Calculated properties

| Formula | Space group | Theory | Density [g/cc] | Formation energy with respect to competing phases [meV atom⁻¹] | Energy of cohesion [eV/atom] | D(EF) [per eV per atom] |
|---|---|---|---|---|---|---|
| rhombohedral S1 Se2 Zr2 | R-3m, #166 | r2SCAN+rVV10 | 5.59 | 63 | 5.73 | 0.32 |